DFT results

compound	method	result
P hopping along Si³⁺-NH(for O)-Si⁴⁺ at a rough Si(001)/SiO2 interface (across 24: Si-O-Si 152°)	r²SCAN (CP2K, on a learned potential's structure)	migration barrier E_m 1.13 eV
B substituting for Si in atomic layer 1 of the interface between amorphous Ti0.50Si0.50 and Si (site 3, coordinated by 3 Ti and 3 Si, sample 23)	a tunnelling model on HSE06 with spin–orbit coupling	log10(contact resistivity in ohm-cm²) -8.73
Si migration along the Si³⁺–Ge–Si⁴⁺ path (Ge replacing O) at the Si(001)/SiO2 interface (model A, across-type path 2, Si–O–Si angle 124°)	HSE	energy difference for the hop (final minus initial) 0.140 eV
substitutional P on Si site 2 (2 Ti and 4 Si neighbors) in the film of the amorphous Ti0.50Si0.50/Si contact (sample 8)	HSE06 (VASP, unrelaxed, k points: 2)	segregation energy ΔE_seg vs. bulk -0.28 eV; electron Schottky barrier shift Δφ_Bn -0.140 eV
Cu Σ13(510) grain boundary (structure 2) with a vacancy at the tight site	r²SCAN	ΔE_seg per defect -1.40 eV; grain boundary formation energy 0.952 J/m2; grain boundary excess volume 0.257 angstrom; area-specific resistance 0.109 fΩ m²
O adsorbed on monolayer Rh on Ir(111) after exposure to 720 L of O2 at 600 K	r²SCAN (VASP, hop ceiling: 3)	incremental adsorption energy per atom for the last O atoms -1.19 eV; adsorption energy averaged over all adsorbed O atoms -1.80 eV
O2 on strained Rh(111) (ε = -2%) with 3/4 ML O*	HSE06 (VASP)	ΔE‡(O2 dissociation) 1.31 eV; O2 dissociative adsorption energy E_ads -0.27 eV; work function before O2 adsorption 7.03 eV
O_ads on Au(111) covered with one monolayer of Al (strain = +2%)	HSE06 (our DFT code, free layers: 2, k points: 12, layers: 4)	adsorption energy of oxygen on increasing the coverage from 1/2 to 1 ML -5.80 eV